First-principles data

rev-vdW-DF2//r2SCAN+rVV10 run on initially bare amorphous HfO2, after replacing 2.5 O per nm² by S, reaction O(surface) + 1/2 S2(g) → S(surface) + 1/2 O2(g), 1.20 nm² cell (remark: not checked against measurements; a rebuilt layer, which a real surface needn't reach; one patch of a glass that a learned potential made) finished: mean energy change of the reaction on going from zero to this coverage = 1.57 eV
r2SCAN+rVV10 run on AlN(10-10), with one OH on each top Al and one H on each top N, after replacing 6.5 OH per nm² by F, reaction OH(surface) + 1/2 F2(g) → F(surface) + 1/2 O2(g) + 1/2 H2(g), 0.93 nm² surface cell (remark: not checked against measurements; the starting surface has a lower form) finished: mean energy change of the reaction on going from zero to this coverage = -0.79 eV
r2SCAN+rVV10 run on Ir(111) slab, initially bare, with S surface coverage of 1.3 atoms per square nanometre, reaction H2S(g) → S(surface) + H2(g), 0.76 nm² surface cell (remark: this method missed its lab check) finished: mean energy change of the reaction on going from zero to this coverage = -2.52 eV
HSE06//r2SCAN+rVV10 run on β-Si3N4(0001) with 6.0 OH and 6.0 NH per nm², in which F has replaced 2.0 OH per nm², reaction OH(surface) + 1/2 F2(g) → F(surface) + 1/2 O2(g) + 1/2 H2(g), 1.50 nm² surface cell (remark: not checked against measurements; the starting surface has a lower form) finished: mean energy change of the reaction on going from zero to this coverage = -0.71 eV